Computed values

compound & system & method & remark & standard deviation σ of the entire In, Ga and H hyperfine pattern in ESR [mT] & root-mean-square width of the entire electron spin resonance spectrum arising from indium, gallium and hydrogen hyperfine interactions (neglecting the nucleus that broadens it most) [mT] & normalized participation ratio of the spin density (~170-atom cell) \\
\hline
amorphous InGaZnO4 & O vacancy holding two H (charge +1; as one H on metal and a hydroxyl; the missing O was bonded to 1 In and 2 Ga; nearest metals Ga at 2.0 Å, Ga at 2.2 Å, In at 2.3 Å, Zn at 2.9 Å and Zn at 3.0 Å) & HSE06 on r2SCAN geometries & not checked against measurements; a learned potential made the glass; it may ionize in a larger cell; this form is never the stable one in HSE06 & 687.9 & 41.3 & 0.030 \\